First-principles data

| Compound | Symmetry | Theory | Result |
|---|---|---|---|
| Zr$_5$Sn$_3$O | P6$_3$/mcm | DFT (r2SCAN) | states at the Fermi level per eV per atom of its element (Zr 4d) 0.87; states at the Fermi level per eV per atom of its element (Sn 5s) 0.006; states at the Fermi level per eV per atom of its element (Sn 5p) 0.098; states at the Fermi level per eV per atom of its element (O 2p) 0.12 |
| HfCrB4 | Cmmm | DFT (r2SCAN) | states at the Fermi level per eV per atom of its element (Hf 5d) 0.29; states at the Fermi level per eV per atom of its element (Cr 3d) 0.86; states at the Fermi level per eV per atom of its element (B 2p) 0.062 |
| Ta3CSe3 | R-3 | r2SCAN+rVV10 | states at the Fermi level per eV per atom of its element (Ta 5d) 0.57; states at the Fermi level per eV per atom of its element (C 2p) 0.13; states at the Fermi level per eV per atom of its element (Se 4p) 0.24 |
| HfCuAgZn | F$\bar{4}$3m | DFT (r2SCAN) | states at the Fermi level per eV per atom of its element (Hf 5d) 0.84; states at the Fermi level per eV per atom of its element (Cu 3d) 0.10; states at the Fermi level per eV per atom of its element (Ag 4d) 0.058; states at the Fermi level per eV per atom of its element (Zn 3d) 0.010 |
| La$_4$SiPBr$_2$ | P2/m | r2SCAN+rVV10 | states at the Fermi level per eV per atom of its element (La 5d) 0.75; states at the Fermi level per eV per atom of its element (La 4f) 0.10; states at the Fermi level per eV per atom of its element (Si 3p) 0.091; states at the Fermi level per eV per atom of its element (P 3p) 0.039; states at the Fermi level per eV per atom of its element (Br 4p) 0.045 |
| RuZn$_5$ | Cmmm | DFT (r2SCAN) | states at the Fermi level per eV per atom of its element (Ru 4d) 0.85; states at the Fermi level per eV per atom of its element (Zn 3d) 0.008 |
| BaAcPd$_2$P$_2$ | P$\bar{3}$m1 | DFT (r2SCAN) | states at the Fermi level per eV per atom of its element (Ba 5d) 0.11; states at the Fermi level per eV per atom of its element (Ac 6d) 0.17; states at the Fermi level per eV per atom of its element (Ac 5f) 0.050; states at the Fermi level per eV per atom of its element (Pd 4d) 0.21; states at the Fermi level per eV per atom of its element (P 3p) 0.28 |
| Mn3Ir | P4/mmm | DFT (r2SCAN) | states at the Fermi level per eV per atom of its element (Mn 3d) 0.32; states at the Fermi level per eV per atom of its element (Ir 5d) 0.23 |
| YAg$_4$Zn$_2$ | I4/mmm | DFT (r2SCAN) | states at the Fermi level per eV per atom of its element (Y 4d) 1.29; states at the Fermi level per eV per atom of its element (Ag 4d) 0.047; states at the Fermi level per eV per atom of its element (Zn 3d) 0.006 |
| Y$_2$MoMnSi$_2$C | Cm | DFT (r2SCAN) | states at the Fermi level per eV per atom of its element (Y 4d) 0.54; states at the Fermi level per eV per atom of its element (Mo 4d) 0.70; states at the Fermi level per eV per atom of its element (Mn 3d) 0.64; states at the Fermi level per eV per atom of its element (Si 3p) 0.15; states at the Fermi level per eV per atom of its element (C 2p) 0.095 |
| CrB-type YSi | - | DFT (r2SCAN) | states at the Fermi level per eV per atom of its element (Y 4d) 0.73; states at the Fermi level per eV per atom of its element (Si 3p) 0.15 |
| Hf3Ga2Al4 | C2/m | DFT (r2SCAN) | states at the Fermi level per eV per atom of its element (Hf 5d) 0.44; states at the Fermi level per eV per atom of its element (Ga 4s) 0.007; states at the Fermi level per eV per atom of its element (Ga 4p) 0.14; states at the Fermi level per eV per atom of its element (Al 3p) 0.095 |
| Ba3AgGa2 | Cmmm | DFT (r2SCAN) | states at the Fermi level per eV per atom of its element (Ba 5d) 0.47; states at the Fermi level per eV per atom of its element (Ag 4d) 0.017; states at the Fermi level per eV per atom of its element (Ga 4s) 0.034; states at the Fermi level per eV per atom of its element (Ga 4p) 0.51 |
| Sc$_3$RhPtGa$_3$Ge | P$\bar{6}$ | DFT (r2SCAN) | states at the Fermi level per eV per atom of its element (Sc 3d) 0.55; states at the Fermi level per eV per atom of its element (Rh 4d) 0.28; states at the Fermi level per eV per atom of its element (Pt 5d) 0.13; states at the Fermi level per eV per atom of its element (Ga 4s) 0.027; states at the Fermi level per eV per atom of its element (Ga 4p) 0.34; states at the Fermi level per eV per atom of its element (Ge 4s) 0.008 |
| BaFe$_2$In$_9$ | P6/mmm | DFT (r2SCAN) | states at the Fermi level per eV per atom of its element (Ba 5d) 0.21; states at the Fermi level per eV per atom of its element (Fe 3d) 0.82; states at the Fermi level per eV per atom of its element (In 5s) 0.037; states at the Fermi level per eV per atom of its element (In 5p) 0.17 |
| LiAg$_2$NpS$_4$ | P2/m | DFT (r2SCAN) | states at the Fermi level per eV per atom of its element (Ag 4d) 0.021; states at the Fermi level per eV per atom of its element (Np 6d) 0.003; states at the Fermi level per eV per atom of its element (Np 5f) 0.19; states at the Fermi level per eV per atom of its element (S 3p) 0.053 |
| Sr$_2$CuAu$_6$Al | C2/m | DFT (r2SCAN) | states at the Fermi level per eV per atom of its element (Sr 4d) 0.40; states at the Fermi level per eV per atom of its element (Cu 3d) 0.11; states at the Fermi level per eV per atom of its element (Au 5d) 0.086; states at the Fermi level per eV per atom of its element (Al 3p) 0.51 |
| Co$_3$Ge$_2$ | Cmcm | DFT (r2SCAN) | states at the Fermi level per eV per atom of its element (Co 3d) 0.61; states at the Fermi level per eV per atom of its element (Ge 4s) 0.021; states at the Fermi level per eV per atom of its element (Ge 4p) 0.17 |
| Cu$_3$Nb(PO$_4$)$_4$ | Pm | DFT (r2SCAN) | states at the Fermi level per eV per atom of its element (Cu 3d) 0.31; states at the Fermi level per eV per atom of its element (Nb 4d) 0.002; states at the Fermi level per eV per atom of its element (P 3p) 0.003; states at the Fermi level per eV per atom of its element (O 2p) 0.043 |
| Mn$_2$Pd$_6$Au | Fmmm | DFT (r2SCAN) | states at the Fermi level per eV per atom of its element (Mn 3d) 0.14; states at the Fermi level per eV per atom of its element (Pd 4d) 0.51; states at the Fermi level per eV per atom of its element (Au 5d) 0.16 |
| Zr6CoGe2 | P-62m | DFT (r2SCAN) | states at the Fermi level per eV per atom of its element (Zr 4d) 1.22; states at the Fermi level per eV per atom of its element (Co 3d) 0.99; states at the Fermi level per eV per atom of its element (Ge 4s) 0.014; states at the Fermi level per eV per atom of its element (Ge 4p) 0.29 |
| ScTiSn | P4/nmm | DFT (r2SCAN) | states at the Fermi level per eV per atom of its element (Sc 3d) 1.14; states at the Fermi level per eV per atom of its element (Ti 3d) 0.54; states at the Fermi level per eV per atom of its element (Sn 5s) 0.002; states at the Fermi level per eV per atom of its element (Sn 5p) 0.086 |
| LaNiAuAl$_5$ | Imm2 | DFT (r2SCAN) | states at the Fermi level per eV per atom of its element (La 5d) 0.46; states at the Fermi level per eV per atom of its element (La 4f) 0.099; states at the Fermi level per eV per atom of its element (Ni 3d) 0.27; states at the Fermi level per eV per atom of its element (Au 5d) 0.064; states at the Fermi level per eV per atom of its element (Al 3p) 0.21 |
| Ca$_2$Au$_3$Ga$_5$ | Ibam | DFT (r2SCAN) | states at the Fermi level per eV per atom of its element (Ca 3d) 0.35; states at the Fermi level per eV per atom of its element (Au 5d) 0.10; states at the Fermi level per eV per atom of its element (Ga 4s) 0.053; states at the Fermi level per eV per atom of its element (Ga 4p) 0.42 |